Calculated properties

Hg3Te2O4F4 (space group P-1, triclinic) by HSE06 → net magnetic moment 0.0 μB per atom
KAsH2 (space group C2, monoclinic) by r²SCAN+rVV10 → net magnetic moment 0.0 μB per atom
NaSbTe2 (space group R-3m, rhombohedral) by r²SCAN+rVV10 → net magnetic moment 0.0 μB per atom
Na2ZnSi5 (space group I-42d, tetragonal) by PBE → net magnetic moment 0.0 μB per atom
MoO2Cl2 (space group Pna21, orthorhombic) by r2SCAN → net magnetic moment 0.0 μB per atom
A15 Mo3Re by r2SCAN → net magnetic moment 0.0 μB per atom
LiZn4P3 (space group Cm) by r2SCAN → net magnetic moment 0.0 μB per atom
α-ThSi2-type LaGe2 (space group I41/amd) by r²SCAN+rVV10 → net magnetic moment 0.0 μB per atom
Tl3InCl4 (space group Pmmn) by r²SCAN+rVV10 → net magnetic moment 0.0 μB per atom
KSrSn (space group P63/mmc, hexagonal) by r²SCAN+rVV10 (remark: the magnetic order is undecided) → net magnetic moment 0.0 μB per atom
YCd2In (space group P4/mmm, tetragonal) by r2SCAN → net magnetic moment 0.0 μB per atom
Zr3GeO8 (space group I-42m, tetragonal) by r2SCAN → net magnetic moment 0.0 μB per atom